First-principles data

## Si(110) covered with hydrogen except at the reacting site, gain peak (mostly the Si-H stretch of SiH bonded to three Si) in the infrared difference spectrum (after less before, reacting groups only, field normal to the surface, 20 cm-1 line width) of the step Cl* + H* → HCl(g) (at two bonded surface atoms (Ge-Cl and Ge-H)), 1.3 nm² cell
r2SCAN+rVV10 results
remark: not checked against measurements; this method's intensities are noisy on Si and Ge, and weak ones by twofold or more; the product may have lower forms
infrared intensity gained (per cell, as that of one line of the same height): 26 km/mol

## hydroxylated monoclinic HfO2(-111), with 2.3 terminal OH and 2.3 bridging OH per nm², gain peak (mostly the bend of OH bonded to two Hf and Mo; the lower in wavenumber of 2 such) in the infrared difference spectrum (after less before, reacting groups only, field normal to the surface, 20 cm-1 line width) of the step Mo(CO)6 → Mo(CO)5* + CO, 1.3 nm² cell
r2SCAN+rVV10 results
remark: not checked against measurements; the product may have lower forms
infrared intensity gained (per cell, as that of one line of the same height): 2.2 km/mol

## amorphous SiO$_2$ surface model (OH coverage = 4.1 nm⁻²), gain peak (mostly the antisymmetric Si-O stretch of O bonded to two Si) in the infrared difference spectrum (after less before, reacting groups only, field normal to the surface, 20 cm-1 line width) of the step O-H* + Si(nPr)(OMe)3 → O-Si(nPr)(OMe)2* + MeOH, 1.5 nm² cell
r2SCAN+rVV10 results
remark: not checked against measurements; one small patch, and a learned potential made the glass; the product may have lower forms
infrared intensity gained (per cell, as that of one line of the same height): 160 km/mol

## clean Si0.75Ge0.25(001)-2×1, gain peak (mostly the Ge-H stretch of GeH3 bonded to Si) in the infrared difference spectrum (after less before, reacting groups only, field normal to the surface, 20 cm-1 line width) of the step GeH4(g) → GeH3* + H* (at the two atoms of one dimer (bare Si and bare Si)), 2.4 nm² cell
r2SCAN+rVV10 results
remark: not checked against measurements; this method's intensities are noisy on Si and Ge, and weak ones by twofold or more; the product may have lower forms
infrared intensity gained (per cell, as that of one line of the same height): 29 km/mol

## (0001) face of beta-Si$_3$N$_4$ carrying 6.0 NH$_2$ sites and 6.0 NH sites per nm², gain peak (mostly the bend of CH bonded to two C and Hf) in the infrared difference spectrum (after less before, reacting groups only, field normal to the surface, 20 cm-1 line width) of the step N-H* + Hf(MeCp)2Me(OMe) → N-Hf(MeCp)2(OMe)* + CH4, 1.5 nm² cell
r2SCAN+rVV10 results
remark: not checked against measurements; the product may have lower forms
infrared intensity gained (per cell, as that of one line of the same height): 7.8 km/mol

## bare AlN(10-10), gain peak (mostly the antisymmetric deformation of CH3 bonded to Al and Si) in the infrared difference spectrum (after less before, reacting groups only, field normal to the surface, 20 cm-1 line width) of the step SiMe3(NMe2) → SiMe3* + NMe2*, 0.9 nm² cell
r2SCAN+rVV10 results
remark: not checked against measurements; the product may have lower forms
infrared intensity gained (per cell, as that of one line of the same height): 3.6 km/mol

## otherwise H-covered 3C-SiC(001)-2×1, gain peak (mostly the C-H stretch of CH bonded to C and Si) in the infrared difference spectrum (after less before, reacting groups only, field normal to the surface, 20 cm-1 line width) of the step C2H2(g) → C2H2* (at the two atoms of one dimer (bare Si and bare Si)), 1.5 nm² cell
r2SCAN+rVV10 results
remark: not checked against measurements; the product may have lower forms
infrared intensity gained (per cell, as that of one line of the same height): 21 km/mol

## OH-terminated α-Al$_2$O$_3$(0001) with 15.3 bridging OH nm⁻², gain peak (mostly the umbrella of CH3 bonded to Si; the higher in wavenumber of 2 such) in the infrared difference spectrum (after less before, reacting groups only, field normal to the surface, 20 cm-1 line width) of the step O-H* + SiMe3Cl → O-SiMe3* + HCl, 1.4 nm² cell
r2SCAN+rVV10 results
remark: not checked against measurements; the product may have lower forms
infrared intensity gained (per cell, as that of one line of the same height): 26 km/mol

## fully passivated Ge(100)-2×1 with one OH on each dimer atom along one side of the row and one H on each along the other, gain peak (mostly the O-H stretch of OH bonded to Ge; the higher in wavenumber of 2 such) in the infrared difference spectrum (after less before, reacting groups only, field normal to the surface, 20 cm-1 line width) of the step O-H* + HfCl4 → O-HfCl3* + HCl, 1.3 nm² cell
r2SCAN+rVV10 results
remark: not checked against measurements; this method's intensities are noisy on Si and Ge, and weak ones by twofold or more; the product may have lower forms
infrared intensity gained (per cell, as that of one line of the same height): 3.9 km/mol

## bare Cu(111), gain peak (mostly the wag of CH2 bonded to C and S) in the infrared difference spectrum (after less before, reacting groups only, field normal to the surface, 20 cm-1 line width) of the step EtSH → SEt* + H* (EtSH dissociates at a bond to H), 0.9 nm² cell
r2SCAN+rVV10 results
remark: not checked against measurements; the product may have lower forms
infrared intensity gained (per cell, as that of one line of the same height): 10 km/mol